Simulation summary

ωB97M-V//PBE0-D3(BJ) run on gas-phase reaction AsMe2(NH2) → AsMe2 + NH2 (remark: not checked against measurements) finished: bond dissociation enthalpy (BDE) at 298 K = 288.6 kJ/mol, ΔG (298 K, 1 bar) = 242 kJ/mol, ΔG (500 K, 1 bar) = 210 kJ/mol, ΔG (700 K, 1 bar) = 180 kJ/mol
scalar-relativistic MP2 run on isolated neutral Tl–Pb atom pair, state: lowest found, energy reference: free atoms (remark: not checked against measurements; lacks spin-orbit coupling, which matters here) finished: interaction potential at an internuclear distance of 2 Å = 4.500 eV, interaction potential at an internuclear distance of 2.2 Å = 1.004 eV, interaction potential at an internuclear distance of 2.4 Å = -0.830 eV, interaction potential at an internuclear distance of 2.6 Å = -1.620 eV
binary-encounter-Bethe (BEB) theory on Hartree-Fock orbitals with an ωB97M-V threshold run on gaseous GaMe3(NCMe), name: (acetonitrile)trimethylgallium (remark: not checked against measurements) finished: total ionization cross section at an incident electron energy of 10 eV = 0.515 Å², total ionization cross section at an incident electron energy of 12 eV = 1.24 Å², total ionization cross section at an incident electron energy of 15 eV = 2.95 Å², total ionization cross section at an incident electron energy of 20 eV = 7.02 Å², total ionization cross section at an incident electron energy of 30 eV = 12.9 Å², total ionization cross section at an incident electron energy of 50 eV = 17.8 Å²
DFT (r2SCAN) run on amorphous mixed oxide of indium, gallium and zinc in the atomic proportions 1:1:2, Zn atom (bonded to 4 O; 3.26 Å from the defect) at an O vacancy (charge +2; the missing O was bonded to 2 In and 2 Zn; nearest metals In at 2.0 Å, Zn at 2.4 Å, In at 2.5 Å, Zn at 3.2 Å and Zn at 3.3 Å) (remark: not checked against measurements; a learned potential made the glass; includes a lasting rearrangement of the glass; without the cell's charged background, about 0.2 eV higher per unit of positive charge; with the core hole its sign may differ) finished: initial-state Zn 1s binding energy relative to the average for zinc in the defect-free film = 0.05 eV, initial-state Zn 1s core-level shift (CLS) from the same atom's binding energy in the pristine structure = -0.14 eV
DFT (r2SCAN) run on zincite (zinc oxide), N_{i} center, overall spin moment 2 μB when the defect charge is +1, 1 μB when it is 0 (remark: from an extrapolated curve; such values missed their lab check) finished: relaxation energy in charge state 0, from the equilibrium geometry of charge state +1 = 0.94 eV, Huang–Rhys S of the final charge state 0 after a vertical transition at the geometry of charge state +1 = 24
harmonic transition-state theory on RPBE//rev-vdW-DF2 run on the reaction CH2C(O)CHC(CH2)O* → CH2C(O)CHC(CH)O* + H* on Rh(111) precovered with 4.0 N per nm², 1.01 nm² cell finished: log10 of the forward rate constant in s⁻¹ at 200 °C = 3.2, log10 of the forward rate constant in s⁻¹ at 300 °C = 5.1, log10 of the forward rate constant in s⁻¹ at 400 °C = 6.4, log10 of the backward rate constant in site⁻¹ s⁻¹ at 300 °C and unit coverages = 9.9
rev-vdW-DF2//r2SCAN+rVV10 run on a-SiO2 slab with 4.1 surface OH per nm², reaction O-H* + Hf(MeCp)2Me2 → O-Hf(MeCp)2Me* + CH4 (Hf(MeCp)2Me2 = dimethylbis(methylcyclopentadienyl)hafnium), 1.45 nm² supercell (remark: r2SCAN+rVV10 missed its lab check on barriers; one patch of a glass that a learned potential made; the slab has a lower form) finished: energy barrier with respect to the adsorbed state = 0.49 eV, apparent activation energy relative to the separated reactants = -0.45 eV
transition-state theory with Eckart tunneling on ωB97M-V//ωB97X-D3(BJ) run on gas-phase conversion of TiCl4 to TiCl3I via protonolysis by HI with release of HCl (remark: this method missed its lab check on rates) finished: log10 of the ratio of reaction rate to collision rate at 100 °C in the high-pressure limit = -13.5, log10 of the ratio of reaction rate to collision rate at 200 °C in the high-pressure limit = -11.2, log10 of the ratio of reaction rate to collision rate at 300 °C in the high-pressure limit = -9.8, log10 of the ratio of reaction rate to collision rate at 400 °C in the high-pressure limit = -8.7
DFT (r2SCAN) run on tetragonal pentatungsten trisilicide (I4/mcm), substitutional O (O_Si) in the off-centre configuration, Si-8h site (remark: another form has nearly the same energy) finished: ΔV_rel, 192-site supercell = -1.1 Å^3, distance from the point-defect atom to the closest tungsten atom = 1.95 Å, displacement of the O defect atom from its site center = 0.87 Å, Q_Bader(O), defect atom = -1.16 e
DFT (r2SCAN) run on gallium zinc oxide (amorphous, 5 Ga per 1 Zn), O atom (bonded to 4 Ga; 3.26 Å from the defect) at interstitial H (charge +1; as a hydroxyl; nearest metals Ga at 2.5 Å, Ga at 2.5 Å, Zn at 2.5 Å, Zn at 2.5 Å and Ga at 2.6 Å) (remark: not checked against measurements; a learned potential made the glass; includes a lasting rearrangement of the glass; without the cell's charged background, about 0.2 eV higher per unit of positive charge; with the core hole its sign may differ) finished: initial-state O 1s binding energy relative to the average for oxygen in the defect-free film = 0.34 eV, initial-state O 1s core-level shift (CLS) from the same atom's binding energy in the pristine structure = 0.02 eV
transition-state theory on RPBE//r2SCAN+rVV10 run on H-covered Si(100)-(2×1) at 1 ML (one H per dimer atom), reaction Si-H* + SiCl4 → Si-SiCl3* + HCl (ligand exchange on a hydrogen-ended surface), 1.18 nm² surface cell (remark: not checked against measurements) finished: common logarithm of the barrier-crossing frequency per free site, in s⁻¹, from the gas at 1 Torr and 100 °C = -34.7, common logarithm of the barrier-crossing frequency per free site, in s⁻¹, from the gas at 1 Torr and 200 °C = -26.9, common logarithm of the barrier-crossing frequency per free site, in s⁻¹, from the gas at 1 Torr and 300 °C = -21.8, common logarithm of the barrier-crossing frequency per free site, in s⁻¹, from the gas at 1 Torr and 400 °C = -18.2
rev-vdW-DF2 run on the reaction Mo(C6H6)* + O* → Mo(cyclo[CCHCHCHCHCH])* + OH* on Mo(321) (remark: this method puts whole depositions too far uphill) finished: reaction energy with each species adsorbed separately = 0.41 eV